ScZnGaAl in Pmmm, neutral Sc vacancy, 32-atom cell, from the pure elements by BEEF-vdW (remark: doubtful: it includes the strain energy of another functional's geometry) => ΔEf 2.5 eV
TiPt3Si6 in P3m1, neutral Pt vacancy (site 1 of 3), 30-atom cell, from the pure elements by PET-OMat-S (machine-learned potential) => ΔEf 2.1 eV